First-principles data

When an O atom (bonded to 2 In and 2 Zn; 3.62 Å from the defect) at an O vacancy holding one H (charge +1; as H on metal; the missing O was bonded to 2 Ga and 1 Zn; nearest metals Ga at 1.8 Å, Ga at 2.0 Å, Zn at 2.7 Å, Zn at 2.9 Å and Zn at 3.2 Å) in amorphous InGaZnO4 (cooled at 3 K/ps) is calculated with r2SCAN (remark: not checked against measurements; a learned potential made the glass; without the cell's charged background, about 0.2 eV higher per unit of positive charge; with the core hole its sign may differ), the O 1s BE shift (initial state only) vs. mean O BE of the defect-free film is -0.09 eV and the initial-state chemical shift of the O 1s XPS binding energy from the same atom's defect-free value is 0.10 eV.